Ca2AsS (R-3m) | r2SCAN | signed spin polarisation of the current (majority +, minority −) 0.00 % | ωp,min over all directions 0.22 eV | maximum directional plasma frequency ωp,max 3.90 eV | resistivity–mean free path product 23.1 10⁻¹⁶ Ω m² | ρλ along the best axis 15.5 10⁻¹⁶ Ω m² | root mean square Fermi velocity 4.26 10⁵ m/s
BiNF (R3m) | r2SCAN+rVV10 | signed spin polarisation of the current (majority +, minority −) 0.00 % | root mean square Fermi velocity 2.73 10⁵ m/s | ωp,min over all directions 0.55 eV | resistivity–mean free path product 42.0 10⁻¹⁶ Ω m² | ρλ along the best axis 28.9 10⁻¹⁶ Ω m² | product of bulk resistivity and mean free path along the least favourable axis 476.3 10⁻¹⁶ Ω m²
Be3CuPd2 (P4/mmm) | r2SCAN | signed spin polarisation of the current (majority +, minority −) 0.00 % | ωp,min over all directions 7.06 eV | maximum directional plasma frequency ωp,max 7.69 eV | resistivity–mean free path product 9.1 10⁻¹⁶ Ω m² | ρλ along the best axis 8.0 10⁻¹⁶ Ω m² | product of bulk resistivity and mean free path along the least favourable axis 9.8 10⁻¹⁶ Ω m²
Ba3P (P6_3/mcm) | r2SCAN+rVV10 | signed spin polarisation of the current (majority +, minority −) -49 % | root mean square Fermi velocity 2.64 10⁵ m/s | ωp,min over all directions 0.91 eV | resistivity–mean free path product 54.4 10⁻¹⁶ Ω m² | ρλ along the best axis 41.4 10⁻¹⁶ Ω m² | product of bulk resistivity and mean free path along the least favourable axis 147.9 10⁻¹⁶ Ω m²
Sr2AlSiO6 (Fm-3m) | r2SCAN | signed spin polarisation of the current (majority +, minority −) 0.00 % | ωp,min over all directions 2.49 eV | maximum directional plasma frequency ωp,max 2.49 eV | resistivity–mean free path product 19.6 10⁻¹⁶ Ω m² | ρλ along the best axis 19.6 10⁻¹⁶ Ω m² | product of bulk resistivity and mean free path along the least favourable axis 19.6 10⁻¹⁶ Ω m²
VTa2B2 (P4/mbm) | r2SCAN | signed spin polarisation of the current (majority +, minority −) 0.00 % | ωp,min over all directions 4.03 eV | maximum directional plasma frequency ωp,max 4.69 eV | resistivity–mean free path product 15.2 10⁻¹⁶ Ω m² | ρλ along the best axis 12.9 10⁻¹⁶ Ω m² | product of bulk resistivity and mean free path along the least favourable axis 16.6 10⁻¹⁶ Ω m²
CrB-type YSi | r2SCAN | signed spin polarisation of the current (majority +, minority −) 0.00 % | ωp,min over all directions 2.09 eV | maximum directional plasma frequency ωp,max 5.63 eV | resistivity–mean free path product 17.7 10⁻¹⁶ Ω m² | ρλ along the best axis 8.2 10⁻¹⁶ Ω m² | product of bulk resistivity and mean free path along the least favourable axis 57.3 10⁻¹⁶ Ω m²
SnP (P-3m1) | r2SCAN | signed spin polarisation of the current (majority +, minority −) 0.00 % | ωp,min over all directions 1.74 eV | maximum directional plasma frequency ωp,max 1.99 eV | resistivity–mean free path product 68.3 10⁻¹⁶ Ω m² | ρλ along the best axis 61.9 10⁻¹⁶ Ω m² | product of bulk resistivity and mean free path along the least favourable axis 86.2 10⁻¹⁶ Ω m²
TiSc3N4 (Pm-3m) | r2SCAN | signed spin polarisation of the current (majority +, minority −) 0.00 % | ωp,min over all directions 4.40 eV | maximum directional plasma frequency ωp,max 4.40 eV | resistivity–mean free path product 17.8 10⁻¹⁶ Ω m² | ρλ along the best axis 17.8 10⁻¹⁶ Ω m² | product of bulk resistivity and mean free path along the least favourable axis 17.8 10⁻¹⁶ Ω m²
BiCu2Y5 (I4/mcm) | r2SCAN | signed spin polarisation of the current (majority +, minority −) 0.00 % | ωp,min over all directions 1.95 eV | maximum directional plasma frequency ωp,max 2.37 eV | resistivity–mean free path product 25.3 10⁻¹⁶ Ω m² | ρλ along the best axis 21.2 10⁻¹⁶ Ω m² | product of bulk resistivity and mean free path along the least favourable axis 28.1 10⁻¹⁶ Ω m²
IrRh2 (Immm) | r2SCAN | signed spin polarisation of the current (majority +, minority −) 0.00 % | ωp,min over all directions 7.98 eV | maximum directional plasma frequency ωp,max 8.90 eV | resistivity–mean free path product 4.4 10⁻¹⁶ Ω m² | ρλ along the best axis 3.9 10⁻¹⁶ Ω m² | product of bulk resistivity and mean free path along the least favourable axis 4.8 10⁻¹⁶ Ω m²
PbMg2N (R-3m) | r2SCAN | signed spin polarisation of the current (majority +, minority −) 0.00 % | ωp,min over all directions 1.47 eV | maximum directional plasma frequency ωp,max 6.91 eV | resistivity–mean free path product 16.7 10⁻¹⁶ Ω m² | ρλ along the best axis 11.9 10⁻¹⁶ Ω m² | product of bulk resistivity and mean free path along the least favourable axis 87.0 10⁻¹⁶ Ω m²
RuMo2 (I4/mmm) | r2SCAN | signed spin polarisation of the current (majority +, minority −) 0.00 % | ωp,min over all directions 5.92 eV | maximum directional plasma frequency ωp,max 6.97 eV | resistivity–mean free path product 6.2 10⁻¹⁶ Ω m² | ρλ along the best axis 5.5 10⁻¹⁶ Ω m² | product of bulk resistivity and mean free path along the least favourable axis 8.4 10⁻¹⁶ Ω m²
Au8Si3 (Ibam) | r2SCAN | signed spin polarisation of the current (majority +, minority −) 0.00 % | ωp,min over all directions 3.27 eV | maximum directional plasma frequency ωp,max 4.63 eV | resistivity–mean free path product 19.1 10⁻¹⁶ Ω m² | ρλ along the best axis 14.4 10⁻¹⁶ Ω m² | product of bulk resistivity and mean free path along the least favourable axis 26.3 10⁻¹⁶ Ω m²
HgBiBa2O6 (Fm-3m) | r2SCAN+rVV10 | signed spin polarisation of the current (majority +, minority −) 0.00 % | root mean square Fermi velocity 5.77 10⁵ m/s | ωp,min over all directions 3.38 eV | resistivity–mean free path product 25.1 10⁻¹⁶ Ω m² | ρλ along the best axis 25.1 10⁻¹⁶ Ω m² | product of bulk resistivity and mean free path along the least favourable axis 25.1 10⁻¹⁶ Ω m²
SnCdCu4 (P-6m2) | r2SCAN | signed spin polarisation of the current (majority +, minority −) 0.00 % | ωp,min over all directions 5.26 eV | maximum directional plasma frequency ωp,max 7.18 eV | resistivity–mean free path product 14.2 10⁻¹⁶ Ω m² | ρλ along the best axis 12.1 10⁻¹⁶ Ω m² | product of bulk resistivity and mean free path along the least favourable axis 21.3 10⁻¹⁶ Ω m²